Compound; Symmetry; System; Theory; Work function Φ [eV]
Al2 Co1 Cu1 (110); Fm-3m, #225; 4.1 Å film; DFT (r2SCAN); 4.8